{"compound": "a-HfO2 with a surface OH coverage of 6.7 per nm²", "system": "reaction O-H* + Hf(NEtMe)4 → O-Hf(NEtMe)3* + HNEtMe (Hf(NEtMe)4 = tetrakis(ethylmethylamido)hafnium) at a full inhibitor layer of bis(dimethylamino)dimethylsilane (bound by SiMe2(NMe2)2 + H* → SiC4H12N* + C2H7N; 1.7 per nm²), supercell area 1.19 nm², p_gas = 10 Pa", "method": "transition-state theory on optB88-vdW//r²SCAN+rVV10", "remark": "not checked against measurements; a surface atom is drawn up, over an unknown barrier; an unconfirmed saddle; one patch of a glass that a learned potential made; with estimated vibrations", "base-10 logarithm of the unimolecular rate constant from the adsorbed state in s⁻¹ at 250 °C": -5.2, "common logarithm of the rate coefficient for the reverse process (per second) at 250 °C": 3.3, "decadic logarithm of the reaction probability per incident molecule at 250 °C": -14.0}
{"compound": "bare Cu(111)", "system": "reaction Ru(EtCp)2 → C14H17Ru* + H* (by C-H scission; Ru(EtCp)2 = bis(ethylcyclopentadienyl)ruthenium) at a full inhibitor layer of 1,2-ethanedithiol (bound by ethanedithiol → C2H5S2* + ½ H2; 6.1 per nm²), 1.48 nm² cell, gas at 10 Pa", "method": "transition-state theory on rev-vdW-DF2//r²SCAN+rVV10", "remark": "not checked against measurements; a surface atom is drawn up, over an unknown barrier; from a constrained structure, not a true saddle; with estimated vibrations", "base-10 logarithm of the unimolecular rate constant from the adsorbed state in s⁻¹ at 250 °C": -11.3}
{"compound": "clean Ru(0001) surface", "system": "reaction [C4H9S]* + Si(OH)(OtBu)3 → OH* + [C4H9S]Si(OtBu)3 (Si(OH)(OtBu)3 = tris(tert-butoxy)(hydroxy)silane) at a full inhibitor layer of butanethiol (bound by BuSH → C4H9S* + ½ H2; 5.7 per nm²), less one molecule per cell,, supercell area 1.57 nm², p_gas = 10 Pa", "method": "transition-state theory on rev-vdW-DF2//r²SCAN+rVV10", "remark": "not checked against measurements; a surface atom is drawn up, over an unknown barrier; an inhibitor lifts off the surface, over an unknown barrier; from a constrained structure, not a true saddle; with estimated vibrations", "base-10 logarithm of the unimolecular rate constant from the adsorbed state in s⁻¹ at 250 °C": -57.2}
{"compound": "dried amorphous SiO2, with strained, exposed Si and 1.4 free OH per nm²", "system": "reaction [C2H6N]* + Ru(tmm)(CO)3 → [C2H6N]Ru(tmm)(CO)2* + CO (Ru(tmm)(CO)3 = tricarbonyl(trimethylenemethane)ruthenium) at a full inhibitor layer of (dimethylamino)trimethylsilane (bound by SiMe3(NMe2) → SiC3H9* + C2H6N*; 0.7 per nm²), 1.45 nm² cell, gas at 10 Pa", "method": "transition-state theory on optB88-vdW//r²SCAN+rVV10", "remark": "not checked against measurements; an unconfirmed saddle; one patch of a glass that a learned potential made; the slab has a lower form; with estimated vibrations", "base-10 logarithm of the unimolecular rate constant from the adsorbed state in s⁻¹ at 250 °C": -8.9}